Simulation summary

crystal & symmetry & system & theory & result \\
\hline
ordered GeS0.375Se0.625 & C2/m, no. 12 & - & PET-MAD-S 1.6 (machine-learned potential) & heat of formation -0.15 eV per atom \\
Li16Nb2N8O & R-3 & +0.8% biaxial strain in the (0001) plane & PBE & ΔE vs. the undeformed cell 0.484 meV/atom; average in-plane stress (tensile positive) 1.233 GPa \\
NbW2Mo3C6 & P3m1 & - & r2SCAN & mean atomic volume 10.6 Å^3/atom \\
Sr2ZrRuO6 & I4/m & - & MACE-MPA-0 (machine-learned potential) & relative energy vs. the P4/mmm polymorph -49.47 meV/atom \\